Computed values

orthorhombic BaAgCuSe2 (#67) was studied in r2SCAN+rVV10 shifted to the HSE06 gap, where its computed onset energy in excess of the band gap Eg equals 0.45 eV, its direct absorption onset at α = 10 μm⁻¹ equals 2.71 eV, its direct absorption coefficient at 589 nm equals 0.00 per μm and its ideal solar cell efficiency for a 0.5 μm thick absorber with direct absorption only equals 12.7 %.
Cr2VS4 (Cm) was studied in r2SCAN shifted to the HSE06 gap, where its computed onset energy in excess of the band gap Eg equals 0.16 eV, its direct absorption onset at α = 10 μm⁻¹ equals 1.28 eV, its direct absorption coefficient at 589 nm equals 17 per μm and its ideal solar cell efficiency for a 0.5 μm thick absorber with direct absorption only equals 27.5 %.
triclinic Fe2Ti3Nb(PO4)6 (#1) was studied in r2SCAN+U shifted to the HSE06 gap, where its computed onset energy in excess of the band gap Eg equals 0.00 eV, its direct absorption onset at α = 10 μm⁻¹ equals 1.48 eV, its direct absorption coefficient at 589 nm equals 1.5 per μm and its ideal solar cell efficiency for a 0.5 μm thick absorber with direct absorption only equals 23.1 %.
Within r2SCAN+rVV10 shifted to the HSE06 gap, trigonal Nb3SeI3Cl4 (#156) is found to have a computed onset energy in excess of the band gap Eg of 0.04 eV, a direct absorption onset at α = 10 μm⁻¹ of 1.73 eV, a direct absorption coefficient at 589 nm of 7.4 per μm and an ideal solar cell efficiency for a 0.5 μm thick absorber with direct absorption only of 29.0 %.
orthorhombic BaYAgTe2S (#63) was studied in r2SCAN+rVV10 shifted to the HSE06 gap, where its computed onset energy in excess of the band gap Eg equals 0.57 eV, its direct absorption onset at α = 10 μm⁻¹ equals 3.18 eV, its direct absorption coefficient at 589 nm equals 0.60 per μm and its ideal solar cell efficiency for a 0.5 μm thick absorber with direct absorption only equals 13.2 %.
tetragonal Zn2GeSiAs4 (#121) was studied in r2SCAN shifted to the HSE06 gap, where its computed onset energy in excess of the band gap Eg equals 0.17 eV, its direct absorption onset at α = 10 μm⁻¹ equals 1.61 eV, its direct absorption coefficient at 589 nm equals 13 per μm and its ideal solar cell efficiency for a 0.5 μm thick absorber with direct absorption only equals 10.7 %.
Within r2SCAN+rVV10 shifted to the HSE06 gap, tetragonal Ba4Bi2S (#139) is found to have a computed onset energy in excess of the band gap Eg of 0.16 eV, a direct absorption onset at α = 10 μm⁻¹ of 1.44 eV, a direct absorption coefficient at 589 nm of 31 per μm and an ideal solar cell efficiency for a 0.5 μm thick absorber with direct absorption only of 27.9 %.
Within r2SCAN+rVV10 shifted to the HSE06 gap, AgBr7 (P-1) is found to have a computed onset energy in excess of the band gap Eg of 0.29 eV, a direct absorption onset at α = 10 μm⁻¹ of 2.52 eV, a direct absorption coefficient at 589 nm of 0.00 per μm and an ideal solar cell efficiency for a 0.5 μm thick absorber with direct absorption only of 13.4 %.
Within r2SCAN shifted to the HSE06 gap, orthorhombic Sr6Co(CN2)2N3 (#18) is found to have a computed onset energy in excess of the band gap Eg of 0.14 eV, a direct absorption onset at α = 10 μm⁻¹ of 2.74 eV, a direct absorption coefficient at 589 nm of 0.00 per μm and an ideal solar cell efficiency for a 0.5 μm thick absorber with direct absorption only of 13.0 %.
Within r2SCAN+rVV10 shifted to the HSE06 gap, triclinic C12H17Cl2NO4 (#2) is found to have a computed onset energy in excess of the band gap Eg of 0.17 eV, a direct absorption onset at α = 10 μm⁻¹ of 3.20 eV, a direct absorption coefficient at 589 nm of 0.00 per μm and an ideal solar cell efficiency for a 0.5 μm thick absorber with direct absorption only of 11.0 %.
Within r2SCAN+rVV10 shifted to the HSE06 gap, rhombohedral Ga7Te10 (#155) is found to have a computed onset energy in excess of the band gap Eg of 0.07 eV, a direct absorption onset at α = 10 μm⁻¹ of 2.58 eV, a direct absorption coefficient at 589 nm of 1.8 per μm and an ideal solar cell efficiency for a 0.5 μm thick absorber with direct absorption only of 26.0 %.
Within r2SCAN shifted to the HSE06 gap + spin-orbit coupling, hexagonal WMo3Te2Se6 (#187) is found to have a computed onset energy in excess of the band gap Eg of 0.56 eV, a direct absorption onset at α = 10 μm⁻¹ of 1.78 eV, a direct absorption coefficient at 589 nm of 17 per μm and an ideal solar cell efficiency for a 0.5 μm thick absorber with direct absorption only of 14.3 %.
monoclinic Cs2AcScSe4 (#10) was studied in r2SCAN+rVV10 shifted to the HSE06 gap, where its computed onset energy in excess of the band gap Eg equals 0.27 eV, its direct absorption onset at α = 10 μm⁻¹ equals 3.15 eV, its direct absorption coefficient at 589 nm equals 0.00 per μm and its ideal solar cell efficiency for a 0.5 μm thick absorber with direct absorption only equals 7.0 %.
Within r2SCAN+rVV10 shifted to the HSE06 gap, trigonal Ta3TeI4Br3 (#156) is found to have a computed onset energy in excess of the band gap Eg of 0.00 eV, a direct absorption onset at α = 10 μm⁻¹ of 1.82 eV, a direct absorption coefficient at 589 nm of 0.89 per μm and an ideal solar cell efficiency for a 0.5 μm thick absorber with direct absorption only of 31.3 %.
Within r2SCAN+rVV10 shifted to the HSE06 gap, orthorhombic Ba3VS5 (#62) is found to have a computed onset energy in excess of the band gap Eg of 0.04 eV, a direct absorption onset at α = 10 μm⁻¹ of 2.58 eV, a direct absorption coefficient at 589 nm of 3.2 per μm and an ideal solar cell efficiency for a 0.5 μm thick absorber with direct absorption only of 16.4 %.
Within r2SCAN+U+rVV10 shifted to the HSE06 gap, triclinic Fe7Sb10O18Cl8 (#2) is found to have a computed onset energy in excess of the band gap Eg of 0.93 eV, a direct absorption onset at α = 10 μm⁻¹ of 4.30 eV, a direct absorption coefficient at 589 nm of 0.00 per μm and an ideal solar cell efficiency for a 0.5 μm thick absorber with direct absorption only of 4.0 %.